Simulation summary

At the rev-vdW-DF2 level, the reaction SiH2Br* → SiHBr* + H* on Si-terminated C54-TiSi2(111) (remark: this method missed its lab check) shows an activation barrier from the adsorbed reactant of 0.25 eV. According to optB88-vdW//rev-vdW-DF2, the reaction Al(CH3CH(CH2)CH3)* → Al* + CH3CH(CH2)CH3* on Al-terminated Al3Ta(110) (remark: the same calculation in rev-vdW-DF2 missed its lab check) has an activation barrier from the adsorbed reactant of 0.63 eV.